Computed values

Q: What does fully quasi-harmonic phonons in HSE06 (with r²SCAN's k-mesh correction) give for PrTaO4 in C2/c?
A: The mean linear thermal expansivity at T = 300 K from fully quasi-harmonic HSE06 phonons is 10.5 ×10⁻⁶ K⁻¹.

Experiment gives ZrSiO4 (I41/amd) a linear thermal expansion coefficient of 4 10⁻⁶/K (zircon, ceramic, average).
Q: What does fully quasi-harmonic phonons in HSE06 (with r²SCAN's k-mesh correction) give for zircon-type ZrSiO4?
A: The mean linear thermal expansivity at T = 300 K from fully quasi-harmonic HSE06 phonons is 2.9 ×10⁻⁶ K⁻¹.

Task: estimate the fully quasi-harmonic phonons in HSE06 (with r²SCAN's k-mesh correction) result for TaBO4 in I41/amd.
Answer: mean linear thermal expansivity at T = 300 K from fully quasi-harmonic HSE06 phonons 3.0 ×10⁻⁶ K⁻¹

Task: estimate the fully quasi-harmonic phonons in HSE06 (with r²SCAN's k-mesh correction) result for Si3PON5 in P21.
Answer: mean linear thermal expansivity at T = 300 K from fully quasi-harmonic HSE06 phonons 1.1 ×10⁻⁶ K⁻¹

Task: estimate the fully quasi-harmonic phonons in HSE06 (with r²SCAN's k-mesh correction) result for La3GaO6 in Cmc21.
Answer: mean linear thermal expansivity at T = 300 K from fully quasi-harmonic HSE06 phonons 10.6 ×10⁻⁶ K⁻¹

In experiments on AlSi2ON3 (β, P63/m), the linear thermal expansion coefficient is 4.1 10⁻⁶/K (ceramic).
Task: estimate the fully quasi-harmonic phonons in HSE06 (with r²SCAN's k-mesh correction) result for AlSi2ON3 in P21/m.
Answer: mean linear thermal expansivity at T = 300 K from fully quasi-harmonic HSE06 phonons 1.1 ×10⁻⁶ K⁻¹

Q: What does fully quasi-harmonic phonons in HSE06 (with r²SCAN's k-mesh correction) give for Y2WN4 in Pnma?
A: The mean linear thermal expansivity at T = 300 K from fully quasi-harmonic HSE06 phonons is 6.2 ×10⁻⁶ K⁻¹.

Task: estimate the fully quasi-harmonic phonons in HSE06 (with r²SCAN's k-mesh correction) result for GaSiPN4 in I212121.
Answer: mean linear thermal expansivity at T = 300 K from fully quasi-harmonic HSE06 phonons 1.9 ×10⁻⁶ K⁻¹

Task: estimate the fully quasi-harmonic phonons in HSE06 (with r²SCAN's k-mesh correction) result for SrLa2Si6ON10 in P4bm.
Answer: mean linear thermal expansivity at T = 300 K from fully quasi-harmonic HSE06 phonons 3.6 ×10⁻⁶ K⁻¹

Task: estimate the fully quasi-harmonic phonons in HSE06 (with r²SCAN's k-mesh correction) result for RuPdAs6 in Pn-3.
Answer: mean linear thermal expansivity at T = 300 K from fully quasi-harmonic HSE06 phonons 6.9 ×10⁻⁶ K⁻¹

Q: What does fully quasi-harmonic phonons in HSE06 (with r²SCAN's k-mesh correction) give for Ag2ZnSiS4 in Pc?
A: The mean linear thermal expansivity at T = 300 K from fully quasi-harmonic HSE06 phonons is 11.4 ×10⁻⁶ K⁻¹.

Q: What does fully quasi-harmonic phonons in HSE06 (with r²SCAN's k-mesh correction) give for Pm3Pd20P6 in Fm-3m?
A: The mean linear thermal expansivity at T = 300 K from fully quasi-harmonic HSE06 phonons is 15.0 ×10⁻⁶ K⁻¹.

Q: What does fully quasi-harmonic phonons in HSE06 (with r²SCAN's k-mesh correction) give for Ga4Si3P4N12 in P-43n?
A: The mean linear thermal expansivity at T = 300 K from fully quasi-harmonic HSE06 phonons is 2.1 ×10⁻⁶ K⁻¹.

When LaGaO3 (Pnma) is measured, the linear thermal expansion coefficient is 8.8 10⁻⁶/K (average).
Task: estimate the fully quasi-harmonic phonons in HSE06 (with r²SCAN's k-mesh correction) result for orthorhombic perovskite LaGaO3.
Answer: mean linear thermal expansivity at T = 300 K from fully quasi-harmonic HSE06 phonons 7.7 ×10⁻⁶ K⁻¹

Q: What does fully quasi-harmonic phonons in HSE06 (with r²SCAN's k-mesh correction) give for ScSbO4 in Cmmm?
A: The mean linear thermal expansivity at T = 300 K from fully quasi-harmonic HSE06 phonons is 4.3 ×10⁻⁶ K⁻¹.

Q: What does fully quasi-harmonic phonons in HSE06 (with r²SCAN's k-mesh correction) give for La2YSi6N11 in P4bm?
A: The mean linear thermal expansivity at T = 300 K from fully quasi-harmonic HSE06 phonons is 3.3 ×10⁻⁶ K⁻¹.